{"compound": "glassy InGaZnO4", "system": "O atom (bonded to 2 In, 1 Ga and 1 Zn; 3.59 Å from the defect) at an O vacancy holding one H (charge +1; as H on metal; the missing O was bonded to 2 In and 1 Zn; nearest metals In at 2.1 Å, In at 2.1 Å, Zn at 2.3 Å, Ga at 2.9 Å and Zn at 3.1 Å)", "method": "r²SCAN", "remark": "such values missed their lab check; a learned potential made the glass; the structure isn't a minimum in HSE06", "¹⁷O NMR quadrupolar coupling parameter C_Q [MHz]": -2.88, "quadrupolar asymmetry": 0.54}